Computed values

Calculations on a sheet of CdI2 (+3% biaxial strain in its plane) with DFT-r2SCAN yield a total energy per atom referenced to zero strain of 10.05 meV atom⁻¹ and an average in-plane stress (tensile positive) of 0.984 N/m. With EAM (force field), we obtain for L21 AlFeCo<sub>2</sub> (+0.5% uniaxial strain along [001]) a total energy per atom referenced to zero strain of 0.097 meV atom⁻¹ and an axial stress under uniaxial loading (tensile positive) of 0.509 GPa. Calculations on rhombohedral Sb<sub>2</sub>Se<sub>3</sub> with LDA (VWN) yield a calculated E<sub>g</sub> of 0.00 eV. When Sb2Se3 (phase not stated) is measured, the band gap is 1.2 eV (direct, approximate value). Calculations on WC-type TaC (space group P-6m2, hexagonal) with revPBE yield an average DOS within approximately ±0.2 eV of the Fermi level of 0.846 states/eV per atom, an average electron speed at the Fermi level of 3.603 10⁵ m/s, a polycrystalline shear modulus in the Voigt-Reuss-Hill approximation of 135.2 GPa, a VRH Young's modulus of 351.0 GPa and a relative energy (rocksalt phase = 0) of 418.7 meV atom⁻¹. When TaC (B1, Fm-3m) is measured, the shear modulus is 220 GPa (300 K). When TaC (Fm-3m) is measured, the Young's modulus is 560 GPa. With SevenNet-0 (machine-learned potential), we obtain for HfZrPb<sub>2</sub>O<sub>6</sub> (space group Fm-3m, cubic) a volume of 14.6 A^3/atom. Calculations on FeAs2F12 (space group I-42d) with DFT-r2SCAN yield a calculated gap between occupied and unoccupied bands at the sampled k-points (may overestimate the band gap, reported as 0 below 0.1 eV) of 1.11 eV. With DFT-r2SCAN, we obtain for NaCl-type CdSe (remark: doubtful) an average DOS within approximately ±0.2 eV of the Fermi level of 0.064 states/eV per atom. With PBE+U, we obtain for SnCrLa<sub>3</sub>O<sub>8</sub> (space group Cmcm, orthorhombic) a total magnetic moment per atom of 0.08 μ_B/atom. With DFT-PBE, we obtain for GaIn<sub>2</sub>ScN<sub>4</sub> (space group Cm, monoclinic) a volume of 14.6 A^3/atom. With DFT (LDA), we obtain for VMo<sub>2</sub>WTe<sub>8</sub> (space group Pm, monoclinic) an average DOS within approximately ±0.4 eV of the Fermi level of 0.369 states/eV per atom. With PBE+U, we obtain for MnLiPO<sub>4</sub> (space group P-42c, tetragonal) a maximum spin magnetic moment on a single atom of 4.043 μ_B. In the lab, MnLiPO4 (olivine, Pnma) shows an ordered moment of 5.2 μB (for Mn, neutron diffraction). Calculations on KSbS<sub>2</sub> (space group C2/c, monoclinic) (+1.12% shear strain between [001] and [010]) with DFT-r2SCAN yield a harmonic mean of the directional hole effective masses of 0.893 m₀, a total energy per atom referenced to zero strain of 0.064 meV atom⁻¹ and a shear stress τ of 0.061 GPa. Calculations on InGa3Se3S (space group P3m1) (+2% biaxial strain in the (0001) plane) with HSE06@PBE yield a calculated E<sub>g</sub> of 0.93 eV. With HSE06@PBE, we obtain for Ca<sub>4</sub>PSbO (space group I4mm, tetragonal) (+1.6% biaxial strain in the (001) plane) a calculated E<sub>g</sub> of 2.05 eV. With DFT-r2SCAN, we obtain for AlAg<sub>2</sub>Co (space group P3m1, trigonal) (remark: doubtful: it includes the strain energy of another functional's geometry) an E<sub>f</sub> of 0.07 eV atom⁻¹. With revPBE, we obtain for PbGeCSi (space group R3m, rhombohedral) a B<sub>0</sub> of 74 GPa.